ordered Hg0.6Zn0.4Te in Cm, #8 was studied in Stillinger-Weber (force field), where its volume equals 31.4 Å³ per atom.